{"formula": "ZnPt2Fe", "sg": "No. 123", "case": "under biaxial strain of +2.4% in the (001) plane", "xc": "DFT-LDA", "mean in-plane stress, positive in tension [GPa]": 5.750}
{"formula": "Pd2Pt2La4As3P", "sg": "No. 5", "case": "under biaxial strain of +1% in the (001) plane", "xc": "GGA-PBEsol", "mean in-plane stress, positive in tension [GPa]": 2.382}
{"formula": "L10 PtCo", "sg": "No. 123", "case": "under biaxial strain of +1.5% in the (001) plane", "xc": "DFT-LDA", "mean in-plane stress, positive in tension [GPa]": 5.585}
{"formula": "CoPSe", "sg": "No. 14", "case": "(100) biaxial strain, ε∥ = +2.4%, ε⊥ = 0", "xc": "GGA-PBEsol", "mean in-plane stress, positive in tension [GPa]": 8.603}
{"formula": "AlIn2N2As", "sg": "No. 156", "case": "under biaxial strain of -2% in the (0001) plane", "xc": "GGA-PBEsol", "mean in-plane stress, positive in tension [GPa]": -3.822}
{"formula": "CuZn7", "sg": "No. 69", "case": "under biaxial strain of -3% in the (010) plane", "xc": "HSE06 hybrid DFT", "mean in-plane stress, positive in tension [GPa]": -1.564}
{"formula": "Mg4Ba4AsP3O2", "sg": "No. 38", "case": "under biaxial strain of -4.5% in the (010) plane", "xc": "r2SCAN meta-GGA", "mean in-plane stress, positive in tension [GPa]": -7.468}
{"formula": "CoNi4Cu3", "sg": "P2/m", "case": "-1% biaxial strain in the (001) plane", "xc": "HISS", "remark": "doubtful", "mean in-plane stress, positive in tension [GPa]": -2.798}